Calculated properties

With PBE+U, we obtain for orthorhombic Tl₂ZnCrF₇ in Ima2 a max. atomic spin moment ms of 2.920 μ_B.
Calculations on cubic Cs₂Fe₂O₃ in I2₁3 with PBE+U yield a max. atomic spin moment ms of 3.640 μ_B.